First-principles data

Task: estimate the RPBE ΔSCF on r2SCAN+rVV10 geometries result for a surface Al atom (bonded to 6 Ni and 4 Al, and to Br of the adsorbate; 0.1 Å above the adsorbate-free surface's top heavy atom; one of 4 alike) beside intact adsorbed TiBr4 on bare (110) face of NiAl (1.08 nm⁻² coverage) (remark: its lab check passed, but had no case like this).
Answer: Al 2p3/2 binding energy shift relative to the substrate peak 0.33 eV